First-principles data

[r2SCAN] Cd₄PbS₃Te₂ (space group Cm), at the lattice parameters of Cd₄HgS₃Te₂: average nearest-neighbor distance = 2.606 Å, mean bond length between the Pb site and its 4 nearest neighbours = 2.997 Å
[r2SCAN] potassium oxide, sheet: average nearest-neighbor distance = 2.630 Å, separation of the outermost nuclei along the surface normal = 2.267 Å, cell parameter a = 4.111 Å, mean bond length between the K site and its 3 nearest neighbours = 2.630 Å
[PBEsol] MnNiGe (space group P63/mmc), spins up-up-down-down: average nearest-neighbor distance = 2.404 Å
[r2SCAN] SrGa₆ (space group Pm3̄m), at the lattice parameters of KGa₆: average nearest-neighbor distance = 2.644 Å, mean bond length between the Sr site and its 24 nearest neighbours = 4.391 Å
[HSE06] rock-salt PbTe (space group Fm-3m), +2.4% shear strain between [110] and [001]: average nearest-neighbor distance = 3.259 Å, smallest first-neighbour distance of lead = 3.259 Å, first-shell Pb bond distance (max.) = 3.259 Å
[r2SCAN] ZrNi₂Sn (space group P6₃/mmc), at the lattice parameters of ZrNi₂Ge: average nearest-neighbor distance = 2.499 Å, mean bond length between the Sn site and its 6 nearest neighbours = 2.450 Å
[r2SCAN] LaNiO₃ (space group Imma), -4.5% (001) biaxial strain, out-of-plane dimension fixed: average nearest-neighbor distance = 1.968 Å, smallest first-neighbour distance of nickel = 1.834 Å, first-shell Ni bond distance (max.) = 1.882 Å
[r2SCAN] Co₃Zn₂Sn (space group P3̄m1), at the lattice parameters of Co₃Zn₂Ge: average nearest-neighbor distance = 2.400 Å, mean bond length between the Sn site and its 8 nearest neighbours = 2.461 Å
[r2SCAN+rVV10] C₅FeSe₅ (space group C2/c), +2% (100) biaxial strain, out-of-plane dimension fixed: average nearest-neighbor distance = 1.692 Å, smallest first-neighbour distance of carbon = 1.681 Å, first-shell C bond distance (max.) = 1.787 Å
[r2SCAN] Ag₃Cd (space group Pm3̄m), at the lattice parameters of Ag₃In: average nearest-neighbor distance = 2.963 Å, mean bond length between the Cd site and its 12 nearest neighbours = 2.963 Å
[r2SCAN+D3(BJ)] bismuth sulfobromide (space group Pnma), at the lattice parameters of BiSI: average nearest-neighbor distance = 2.731 Å, mean bond length between the Br site and its 2 nearest neighbours = 3.024 Å
[HSE06+D3] Ga₄Al₄Se₇S (space group P3m1), +4.5% (0001) biaxial strain, out-of-plane dimension fixed: average nearest-neighbor distance = 2.483 Å, smallest first-neighbour distance of gallium = 2.427 Å, first-shell Ga bond distance (max.) = 2.505 Å
[HSE06+D3] C3H9ClGe (space group P21/m), on the lattice of C3H9ClSi: average nearest-neighbor distance = 1.230 Å, mean bond length between the Ge site and its 3 nearest neighbours = 1.929 Å
[PBEsol] Na₂CoF₂Cl₂ (space group C2/m), +−+− spin arrangement: average nearest-neighbor distance = 2.174 Å
[PBEsol] AlBN2 (space group P-4m2), +3% biaxial strain in the (110) plane, other dimensions held: average nearest-neighbor distance = 1.746 Å, smallest first-neighbour distance of nitrogen = 1.670 Å, first-shell N bond distance (max.) = 1.880 Å
[rev-vdW-DF2] MgVI₄ (space group C2/m), uud spin arrangement: average nearest-neighbor distance = 2.875 Å